compound  space group  system  functional  remark  result
V5Se4  I4/m  La substituting for V (12-fold site), 1 in 15  DFT (PBEsol)  -  substitution energy E_sub 3.25 eV
Pd2GeO6  C2/m, #12  2D sheet, N = 2 layers  HLE16  -  hole conductivity effective mass (directional harmonic mean) 3.281 mₑ
Ba2Pd4AuSb3  P-4m2  neutral Pd vacancy (site 2 of 3), 30-atom cell, from the pure elements  vdW-DF2  doubtful: it includes the strain energy of another functional's geometry  ΔE_f 0.37 eV
FeAuZn  P4/nmm  Al substituting for Fe, 1 in 8  HISS  -  electronic DOS in a window of about ±0.4 eV centered on the Fermi energy 0.270 states/eV per atom; spin polarisation near the Fermi level -14.00 %; net spin magnetisation per cell 20.03 μ_B; highest spin magnetic moment among all atomic sites 3.221 μ_B